{"compound": "TlSe-type InGaSe2", "system": "uniaxial strain ∥ [110]: +0.8%", "method": "HISS", "volume [Å^3/atom]": 26.1}
{"compound": "KErS2", "space_group": "P63/mmc, no. 194", "method": "HSE06", "net magnetization [μB/atom]": 0.75}
{"compound": "NiCo6Al", "space_group": "P4/mmm, no. 123", "method": "PBEsol", "enthalpy of formation [eV per atom]": -0.09}
{"compound": "FeNi2Pd2Cu3", "space_group": "P4mm, no. 99", "method": "r²SCAN-L", "near-Fermi-level density of states (DOS, window half-width ≈ 0.2 eV) [states/eV per atom]": 0.441, "spin polarization near E_F [%]": -19.11, "largest local magnetic moment (spin contribution) [Bohr magnetons]": 3.047}
{"compound": "GdCo5", "space_group": "P6/mmm", "observed": "density 8.828 g/cm³ (CaCu5 type, X-ray density), a = 4.974, c = 3.971 Å", "method": "PBEsol", "remark": "not the ground state", "volumetric mass density [g/cm3]": 9.483, "mean nearest-neighbor separation [angstrom]": 2.466, "lattice constant a [angstrom]": 4.838, "c [angstrom]": 3.904, "mean bond length between the Gd site and its 18 nearest neighbours [angstrom]": 3.003}
{"compound": "C14H20CuF12N2O2", "space_group": "P2/c, no. 13", "method": "TASK", "computed E_gap [eV]": 1.52}
{"compound": "CBrN", "space_group": "R3m, no. 160", "method": "HSE06+D3", "bulk modulus B_0 [GPa]": 8}
{"compound": "ZrNi8", "space_group": "I4/mmm, no. 139", "system": "at the lattice parameters of ZrIr8", "method": "r2SCAN", "computed E_gap [eV]": 0.00}